* gallium antimonide, Sb vacancy, charge state +1, free-carrier scattering neglected: PBEsol (partly with r²SCAN force constants) + T-matrix and Boltzmann transport (remark: the same calculation in r2SCAN missed its lab check on dopants that give free carriers; the defect's scattering is probably a little low; from a small supercell, whose images affect the defect strongly; the host's gap nearly or wholly closes in this functional; a lower structure may have been missed; this charge state may not be the stable one) critical defect density nc for a 10% loss of lattice thermal conductivity (LTC) at room temperature 7.8e+17 cm⁻³, critical defect density nc for a 50% loss of lattice thermal conductivity (LTC) at room temperature 2e+19 cm⁻³
* wurtzite beryllium oxide (#186), arsenic at an interstitial site, defects of charge +3, no scattering by free electrons or holes, mean over crystal directions: PBEsol (partly with r²SCAN force constants) + T-matrix and Boltzmann transport (remark: the same calculation in r2SCAN missed its lab check on dopants that give free carriers; the defect's scattering is probably a little low) critical defect density nc for a 10% loss of lattice thermal conductivity (LTC) at room temperature 2.5e+18 cm⁻³, critical defect density nc for a 50% loss of lattice thermal conductivity (LTC) at room temperature 2.9e+19 cm⁻³
* B3 aluminum phosphide, tantalum substitutional on aluminum, charge state +2, free-carrier scattering neglected: r²SCAN + T-matrix and Boltzmann transport (remark: this method missed its lab check on dopants that give free carriers; the defect's scattering is probably a little low) critical defect density nc for a 10% loss of lattice thermal conductivity (LTC) at room temperature 1.4e+18 cm⁻³, critical defect density nc for a 50% loss of lattice thermal conductivity (LTC) at room temperature 3.3e+19 cm⁻³
* 4H-silicon carbide (#186), palladium substitutional on silicon, 4H phase, defect on the Si h site, charge state +2, without free-carrier scattering, orientationally averaged: HSE06 (partly with r²SCAN force constants) + T-matrix and Boltzmann transport (remark: the same calculation in r2SCAN missed its lab check on dopants that give free carriers; the defect's scattering is probably a little low; from a small supercell, whose images affect the defect strongly) critical defect density nc for a 10% loss of lattice thermal conductivity (LTC) at room temperature 1.1e+18 cm⁻³, critical defect density nc for a 50% loss of lattice thermal conductivity (LTC) at room temperature 4.1e+19 cm⁻³